Computed values

Q: What does r²SCAN+U give for Fe3Al2Si3O12 (space group Cc, No. 9)?
A: The n-type DOS effective mass is 35 m_0, the NC (300 K) is 5.1e+21 cm^-3, the energy of the next same-spin conduction band above the lowest conduction band is 0.00 eV, the absolute energy difference between the majority- and minority-spin conduction band edges is 0.00 eV, the mh is 27 m_0 and the mh* (DOS) is 15 m_0.

Task: estimate the r²SCAN+rVV10 result for C20H12Cd3N2O12 (space group P-1, No. 2).
Answer: n-type DOS effective mass 3.6 m_0, NC (300 K) 1.7e+20 cm^-3, spacing of the two lowest CBs 0.18 eV, mh 5.9 m_0, mh* (DOS) 7.8 m_0 and NV (300 K) 5.5e+20 cm^-3

Q: What does r²SCAN give for Ba2RuIrO6 (space group R-3m, No. 166)?
A: The n-type DOS effective mass is 13 m_0, the NC (300 K) is 1.2e+21 cm^-3, the energy of the next same-spin conduction band above the lowest conduction band is 0.02 eV, the mh is 1.5 m_0, the mh* (DOS) is 4.7 m_0 and the NV (300 K) is 2.5e+20 cm^-3.

Q: What does r²SCAN+U give for La2NiScO6 (space group P2_1/c, No. 14)?
A: The n-type DOS effective mass is 2.0 m_0, the NC (300 K) is 7.1e+19 cm^-3, the energy of the next same-spin conduction band above the lowest conduction band is 0.00 eV, the mh is 4.9 m_0, the mh* (DOS) is 6.0 m_0 and the NV (300 K) is 3.7e+20 cm^-3.

Q: What does r²SCAN+U give for CsBaCoF6 (space group Imma, No. 74)?
A: The n-type DOS effective mass is 27 m_0, the NC (300 K) is 3.4e+21 cm^-3, the energy of the next same-spin conduction band above the lowest conduction band is 0.03 eV, the mh is 19 m_0, the mh* (DOS) is 9.5 m_0 and the NV (300 K) is 7.4e+20 cm^-3.

Q: What does r²SCAN give for RbDy(SO4)2 (space group Pnna, No. 52)?
A: The n-type DOS effective mass is 4.2 m_0, the NC (300 K) is 2.2e+20 cm^-3, the spacing of the two lowest CBs is 0.00 eV, the mh is 3.5 m_0, the mh* (DOS) is 5.6 m_0 and the NV (300 K) is 3.3e+20 cm^-3.

Q: What does r²SCAN+rVV10 give for C6H11NO3 (space group P2_1, No. 4)?
A: The n-type DOS effective mass is 8.1 m_0, the NC (300 K) is 5.8e+20 cm^-3, the spacing of the two lowest CBs is 0.12 eV, the mh is 27 m_0, the mh* (DOS) is 18 m_0 and the NV (300 K) is 2e+21 cm^-3.

Task: estimate the r²SCAN result for ordered Mg0.8Cd0.2S (space group I-4m2, No. 119).
Answer: n-type DOS effective mass 0.29 m_0, NC (300 K) 4e+18 cm^-3, spacing of the two lowest CBs 0.85 eV, mh 1.8 m_0, mh* (DOS) 4.8 m_0 and NV (300 K) 2.6e+20 cm^-3

Task: estimate the r²SCAN result for ordered Mg0.25Zn0.75O (space group Cm, No. 8).
Answer: n-type DOS effective mass 0.25 m_0, NC (300 K) 3.2e+18 cm^-3, spacing of the two lowest CBs 4.36 eV, mh 2.1 m_0, mh* (DOS) 2.9 m_0 and NV (300 K) 1.2e+20 cm^-3

Q: What does r²SCAN+U+rVV10 give for KPbCoBr5 (space group C2/c, No. 15)?
A: The n-type DOS effective mass is 10 m_0, the NC (300 K) is 8e+20 cm^-3, the energy of the next same-spin conduction band above the lowest conduction band is 0.00 eV, the mh is 2.0 m_0, the mh* (DOS) is 3.0 m_0 and the NV (300 K) is 1.3e+20 cm^-3.

Q: What does r²SCAN+rVV10 give for K3AuO (space group Pm-3m)?
A: The n-type DOS effective mass is 0.85 m_0, the NC (300 K) is 2e+19 cm^-3, the spacing of the two lowest CBs is 2.26 eV, the mh is 2.2 m_0, the mh* (DOS) is 9.1 m_0 and the NV (300 K) is 6.8e+20 cm^-3.

Q: What does r²SCAN+rVV10 give for TlGa3Cl8 (space group C2/m, No. 12)?
A: The n-type DOS effective mass is 2.1 m_0, the NC (300 K) is 7.9e+19 cm^-3, the spacing of the two lowest CBs is 0.32 eV, the mh is 4.2 m_0, the mh* (DOS) is 7.0 m_0 and the NV (300 K) is 4.6e+20 cm^-3.